C<sub>2</sub>PbSi(11-20) (R3m) (8.5 Å thick) was studied in GGA-PBEsol, where its γ<sub>surf</sub> equals 1.41 J/m².

The (100) surface of HfGeO4 (Cmmm) (13.2 Å film) was studied in r²SCAN, where its γ<sub>surf</sub> equals 1.08 J/m².

Within SevenNet-l3i5 (machine-learned potential), GeO<sub>4</sub>Ru(010) (Cmmm) (6.3 Å thick) is found to have a γ<sub>surf</sub> of 0.93 J/m².

rocksalt lead selenide(001) (Fm-3m) (12.5 Å thick) was studied in GGA-PBE, where its γ<sub>surf</sub> equals 0.16 J/m².

Within GGA-PBE, B11 CuTi(001) (5.8 Å thick) (remark: doubtful: it includes the strain energy of another functional's geometry) is found to have a γ<sub>surf</sub> of 2.65 J/m².

The (110) surface of zinc-blende GaSb (F-43m) (17.3 Å film) was studied in LDA, where its γ<sub>surf</sub> equals 0.66 J/m².

CoRuTaTi(110) (P4mm) (4.4 Å thick) was studied in PET-OMat-S (machine-learned potential), where its γ<sub>surf</sub> equals 2.01 J/m².

Within WC, the (110) surface of Ru2PtNi (P4mm) (3.8 Å film) (remark: doubtful: it includes the strain energy of another functional's geometry) is found to have a γ<sub>surf</sub> of 2.76 J/m².

Within PET-OMat-S (machine-learned potential), the (110) surface of Ta2NbC2Si (I4mm) (4.4 Å film) is found to have a γ<sub>surf</sub> of 1.70 J/m².

The (11-20) surface of beta-MoSi2 (P6222) (6.1 Å film) was studied in r²SCAN, where its γ<sub>surf</sub> equals 2.24 J/m².

Within PET-MAD-S 1.6 (machine-learned potential), the (11-20) surface of Cu2PBr (R3m) (3.6 Å film) is found to have a γ<sub>surf</sub> of 0.37 J/m².

monoclinic C<sub>5</sub>Nb<sub>6</sub>(110) (9.1 Å thick) was studied in GGA-PBE, where its γ<sub>surf</sub> equals 2.71 J/m².

fluorite-type barium fluoride(111) (7.2 Å thick) was studied in GGA-PBE, where its γ<sub>surf</sub> equals 0.27 J/m². In experiments on it, the surface energy is 0.28 J/m² ((111) face, cleavage).

Within GGA-PBE, the (010) facet of HfZrO<sub>4</sub> (HZO) (P2<sub>1</sub>/m) (3.6 Å thick) (remark: doubtful: it includes the strain energy of another functional's geometry) is found to have a γ<sub>surf</sub> of 0.80 J/m².

Within LDA, TiW<sub>2</sub>(001) (C2/m) (9.0 Å thick) (remark: doubtful: it includes the strain energy of another functional's geometry) is found to have a γ<sub>surf</sub> of 3.14 J/m².

Within GGA-PBEsol, C<sub>4</sub>Si<sub>3</sub>Ti(11-20) (P3m1) (6.3 Å thick) is found to have a γ<sub>surf</sub> of 2.44 J/m².

Within PET-OMat-S (machine-learned potential), GaIn<sub>3</sub>N<sub>4</sub>(010) (Cm) (5.2 Å thick) is found to have a γ<sub>surf</sub> of 1.31 J/m².

AlGa<sub>2</sub>N<sub>3</sub>(11-20) (P3m1) (7.9 Å thick) was studied in MACE-MPA-0 (machine-learned potential), where its γ<sub>surf</sub> equals 1.73 J/m².

The (100) surface of orthorhombic NiGe (Pnma) (10.8 Å film) was studied in revPBE (remark: doubtful: it includes the strain energy of another functional's geometry), where its γ<sub>surf</sub> equals 1.52 J/m².

hcp nickel(0001) (P6<sub>3</sub>/mmc) (10.2 Å thick) was studied in ADP (force field), where its γ<sub>surf</sub> equals 1.92 J/m². Experiment gives Ni (Fm-3m) a mean surface energy of 2.28 J/m².

The (100) surface of AlSb (I-4m2) (13.7 Å film) was studied in r²SCAN (remark: doubtful: it includes the strain energy of another functional's geometry), where its γ<sub>surf</sub> equals 0.49 J/m².

Within revPBE, the (100) facet of FeNbO<sub>4</sub> (iron(III) niobate) (Cmmm) (13.0 Å thick) (remark: not the ground state; doubtful: it includes the strain energy of another functional's geometry) is found to have a γ<sub>surf</sub> of 0.81 J/m².

Within MACE-MPA-0+D3(BJ) (machine-learned potential), the (100) surface of PbSiO4 (Pmn21) (6.0 Å film) is found to have a γ<sub>surf</sub> of 0.37 J/m².

Within PET-MAD-S 1.6 (machine-learned potential), the (010) surface of AlBNP (Cm) (7.7 Å film) is found to have a γ<sub>surf</sub> of 0.83 J/m².